crystal  method  remark  relative energy of substitutional In, referenced to the most stable In state there [eV]  energy of the In_Cu–V_Cu pair relative to the most stable In state there [eV]  excess energy of interstitial or interstitialcy In over the most favorable In state there [eV]
In diffusion along the Σ9 (221)[1-10] symmetric tilt grain boundary in fcc Cu  DFT (r2SCAN)  this method missed its lab check  0.13  0.00  0.96